Calculations on TiCdCs2S4 in Fddd with r2SCAN+rVV10 yield a distance to the next valence band of 0.15 eV. With r2SCAN+rVV10, we obtain for Au2KAsS4 in I222 a distance to the next valence band of 0.71 eV. With r2SCAN, we obtain for RhP3O9 in Cc a distance to the next valence band of 0.07 eV. Calculations on NbLaO4 in P2/c with r2SCAN yield a distance to the next valence band of 0.21 eV. With r2SCAN+rVV10, we obtain for C10H12I2N2 in P-1 a distance to the next valence band of 0.01 eV. With r2SCAN, we obtain for SrBi4Ti4O15 in Cmc21 a distance to the next valence band of 0.00 eV. With r2SCAN+rVV10, we obtain for skutterudite Ir2Sn3Te3 in R-3 a distance to the next valence band of 0.77 eV. Calculations on Ga5O8H in P63mc with r2SCAN yield a distance to the next valence band of 0.00 eV. Calculations on C13H10CdFNO5 in P-1 with r2SCAN+rVV10 yield a distance to the next valence band of 0.08 eV. Calculations on SrZnBe2F8 in C2/m with r2SCAN yield a distance to the next valence band of 0.31 eV. Calculations on zavaritskite (BiOF) with r2SCAN yield a distance to the next valence band of 0.79 eV. With r2SCAN, we obtain for YWO4Br in P-1 a distance to the next valence band of 0.50 eV. With r2SCAN+rVV10, we obtain for ZnF2·4H2O in Pca21 a distance to the next valence band of 0.00 eV. Calculations on C13H13Cl2NO in P21 with r2SCAN+rVV10 yield a distance to the next valence band of 0.01 eV. Calculations on C4H10N14O3 in P-1 with r2SCAN+rVV10 yield a distance to the next valence band of 0.00 eV. Calculations on CuCsSe4 in P212121 with r2SCAN+rVV10 yield a distance to the next valence band of 0.00 eV. Calculations on YF3 in P63cm with r2SCAN yield a distance to the next valence band of 0.11 eV. With r2SCAN, we obtain for Sc2Ti2O5Se2 in I4/mmm a distance to the next valence band of 0.00 eV. Calculations on PuCaCs2O6 in Fm-3m with r2SCAN yield a distance to the next valence band of 0.00 eV. With r2SCAN, we obtain for K2AcIO6 in Fm-3m a distance to the next valence band of 0.00 eV. With r2SCAN+rVV10, we obtain for Au2Cs2Se3 in C2/c a distance to the next valence band of 0.12 eV. With r2SCAN+rVV10, we obtain for C10H11BrN4 in P-1 a distance to the next valence band of 0.20 eV. Calculations on C12H18N4Se2 in C2/c with r2SCAN+rVV10 yield a distance to the next valence band of 0.11 eV. With r2SCAN+rVV10, we obtain for C5H4CuNS in C2/c a distance to the next valence band of 0.06 eV. With r2SCAN+rVV10, we obtain for stannite ZnCu2SiTe4 in I-42m a distance to the next valence band of 0.00 eV. Calculations on PON in P32 with r2SCAN yield a distance to the next valence band of 0.05 eV. With r2SCAN, we obtain for MoTi3Bi6O18 in P1 a distance to the next valence band of 0.01 eV. With r2SCAN+rVV10, we obtain for SnRb2Cl4F2 in C2/m a distance to the next valence band of 0.04 eV. With r2SCAN+rVV10, we obtain for Na8Bi2Se in Immm a distance to the next valence band of 0.19 eV. With r2SCAN+rVV10, we obtain for Sn3SrCs4Br12 in Im-3m a distance to the next valence band of 1.42 eV. Calculations on CsNbBr3Cl3 in R3m with r2SCAN+rVV10 yield a distance to the next valence band of 0.08 eV. With r2SCAN+rVV10, we obtain for Rb2LiSbCl6 in Fm-3m a distance to the next valence band of 1.23 eV.